DFT results

Formula; Symmetry; System; Method; Lowest optical phonon at the zone centre (negative if imaginary) [cm⁻¹]
C5H4N2O2; P21/m; at 2 GPa; HSE06+D3(BJ); 51.12
Sr2Pt; R-3m; -; SevenNet-l3i5 (machine-learned potential); 86.13